Simulation summary

- AlIn3Sb2Bi2 (Fmm2): optB88-vdW (remark: doubtful: the cell and its end members may not have kept one structure) alloy formation enthalpy from the P4mm parent compounds In$_{2}$SbBi and Al$_{2}$SbBi 15.77 meV per atom